Compound, Space group, Case, Functional, Remark, Formation energy E_f [eV]
Mg14InSn, P4/mmm, "neutral Mg vacancy (site 3 of 5), 32-atom cell, from the pure elements", hybrid DFT (HSE06), doubtful: it includes the strain energy of another functional's geometry, 0.61
ScCo2In, P4/mmm, "neutral In vacancy, 32-atom cell, from the pure elements", r2SCAN+SOC, -, 3.56
Pd6Y2P3, P31m, "P_{i}×, 33-atom cell, chemical potentials of the pure elements", DFT (PBEsol), -, -0.17
InAgAu2Sb, P3m1, "Ag_{Sb}×, 30-atom cell, chemical potentials of the pure elements", AM05, doubtful: it includes the strain energy of another functional's geometry, 0.49
HfTeHI, R3m, "v_{I}×, 28-atom cell, chemical potentials of the pure elements", HSE06+D3(BJ), doubtful: it includes the strain energy of another functional's geometry, 3.79
Ta4Rh3, P6/mmm, "neutral Ta vacancy (15-fold site), 28-atom cell, Rh-rich", DFT (r2SCAN), -, 3.36
PdPt3Zr2Si4, P-4m2, "Zr_{i}×, 40-atom cell, chemical potentials of the pure elements", DFT (PBEsol), -, 3.90
Sn4Ni3PdSr2, P-4m2, "v_{Sn}× (site 2 of 3), 30-atom cell, chemical potentials of the pure elements", PET-MAD-S 1.6 (machine-learned potential), -, 2.09